the reaction Ru(CH2CHCHCH2)(PhEt)* + O* → Ru(CH2CHCHCH)(PhEt)* + OH* on Ru(0001), PhEt: ethylbenzene by harmonic transition-state theory on RPBE//rev-vdW-DF2 (remark: a bond is so stretched that an adsorbate may be little more than its pieces; the barrier may be far too high, as the path may not begin at the reactant's lowest pose) → log10(k_f/s⁻¹) at 200 °C, per site at unit coverages -9.2, log10(k_f/s⁻¹) at 300 °C, per site at unit coverages -5.6, log10(k_f/s⁻¹) at 400 °C, per site at unit coverages -3.0
single WSe2 sheet placed on a single polar sheet of CuBiP2Se6, (2×2)/(1×1) heterostructure, polar layer lattice-matched by strain and polarized away from the WSe2 on its Cu-free face by rev-vdW-DF2 (remark: not checked against measurements) → calculated E_g 0.53 eV
Si(001)/SiO2/HfO2 stack, O vacancy (charge 0; 3.5 Å into the amorphous HfO2 from the SiO2/HfO2 interface nearest the channel's upper face; nearest its centre are Hf at 2.0 Å, Hf at 2.0 Å and Hf at 2.2 Å) in a stack by PBEsol on HSE06 geometries (remark: atoms' shifts narrowly missed their lab check; one small model of the interface) → initial-state contribution to the defect-induced O 1s binding-energy shift ΔE_B, averaged over 2 atoms at a distance of 2.8 Å from the defect center 0.06 eV, initial-state O 1s core-electron binding energy shift (ΔCEBE) induced by the defect on one atom lying 3.0 Å from its centre, the lower in value of 2 classes at that radius -0.02 eV, defect-induced O 1s BE shift without final-state effects (one atom 3.0 Å from the defect center, higher signed value of the 2 site types there) 0.07 eV, O 1s ΔBE due to the defect (initial state, single atom, r = 3.1 Å from the defect centre) 0.02 eV, Hf 4f ΔBE due to the defect (initial state, single atom, r = 3.2 Å from the defect centre) -0.02 eV, O 1s ΔBE due to the defect (initial state, single atom, r = 3.5 Å from the defect centre) 0.00 eV
monoclinic HfO2, space group P21/c, with Sc on 6.25% and P on 6.25% of cation sites, no applied stress, one SQS realization with cell contents Hf28Sc2P2O64 by r2SCAN (remark: not checked against measurements) → calculated E_g (counting any defect levels) 4.44 eV
amorphous 2:1:2 indium-gallium-zinc oxide, O atom (neighbours Zn at 2.09 Å (which has 4 O), In at 2.22 Å (5 O), In at 2.23 Å (5 O), In at 2.34 Å (7 O)), defect-free, melt-quenched sample 5 by HSE06 ΔSCF on r2SCAN geometries (remark: not checked against measurements; a learned potential made the glass) → O 1s core-level shift (CLS) from the mean O binding energy in the pristine film -0.03 eV
OsSi (osmium silicide) (space group #221), freestanding 0.44 nm (100) film, 3-atomic-layer slab, Si termination on both surfaces, 300 K, current ∥ [010] by r2SCAN (remark: not checked against measurements) → conductance per unit width in the ballistic limit 4.56 G₀/nm, Sharvin conductance per unit cross section G_Sh/A 0.801 ×10¹⁵ S/m², ballistic conductance per area normalized to the bulk value 1.85, ratio of electrical conductivity to that of the bulk for a common constant relaxation time 0.994
bare β-Si3N4(0001), C atom (bonded to O and Mo, and to N of the surface; one of 2 alike) of intact adsorbed Mo(CO)6, coverage 0.67 per nm² by r2SCAN on r2SCAN+rVV10 geometries (remark: the surface is metastable, as it has a lower form; at best metastable, as a reacted form is lower; less sure, as electrons probably drifted into a level that the hole pulls down) → final-state Bader charge of C, including the core-hole charge 0.01 e, number of electrons gained by the adsorbate on core-hole formation from Bader analysis, which overestimates the charge transfer 1.04
amorphous 3:1:1 indium-gallium-zinc oxide, O atom (of a hydroxyl; neighbours Zn at 1.94 Å (which has 4 O), In at 2.29 Å (5 O), In at 2.33 Å (6 O); H at 0.969 Å; 0.97 Å from the defect) at interstitial H (charge +1; as a hydroxyl; nearest metals Zn at 2.3 Å, Zn at 2.5 Å, In at 2.6 Å, In at 2.8 Å and In at 2.8 Å), 1 eV smearing, energy calibration from the experimental ZnO peak position by LAK with a full core hole on r2SCAN geometries (remark: such values missed their lab check; a learned potential made the glass; includes a lasting rearrangement of the glass) → rising-edge energy at 0.25 Mb in the O K-edge absorption spectrum 533.22 eV, center of mass of the O K-edge XAS spectrum between 528 and 548 eV 539.49 eV, O K-edge XAS peak position (1st of 3 peaks) 535.4 eV, photon energy of O K-edge absorption peak 2 of 3 538.1 eV, position of the 3rd of 3 oxygen K-edge X-ray absorption peaks 545.1 eV